First-principles data

When 1T-ZrTe2 (P-3m1) is calculated with r2SCAN+rVV10, the density of states within about 0.4 eV of the Fermi level is 0.251 states/eV per atom.
We ran r2SCAN+D3(BJ) on a two-dimensional structure of ZrTi2SnSe8 (C2/m, no. 12) (number of layers: 2) (remark: doubtful: the cells may differ in a second way, such as a distortion that only some of them made, so their differences needn't come from the stated change) and found that its density of states within about 0.2 eV of the Fermi level is 0.103 states/eV per atom.